First-principles data

1. clean C54-TiSi₂(001) relative to a-HfO₂ with a surface coverage of 6.7 OH nm⁻², initial uptake of MoO2Cl2 after the inhibitor butanethiol (100 Pa; a layer with a one-molecule gap in each cell wherever it stays), precursor at 10 Pa: transition-state theory on rev-vdW-DF2//r²SCAN+rVV10 (no better than guessing on published processes) (remark: this method missed its lab check on sticking probabilities; first steps on ideal surfaces, not a film's selectivity; one patch of a glass that a learned potential made; the limits are for a further step that takes 1 s or no time; the slab has a lower form; this approach missed its lab check on selectivity; uptake on TiSi2(001) is rough) lower limit of log10 of the uptake rate on TiSi2(001) over that on HfO2 (250 °C) 0.0, upper limit of log10 of the uptake rate on TiSi2(001) over that on HfO2 (250 °C) 1.2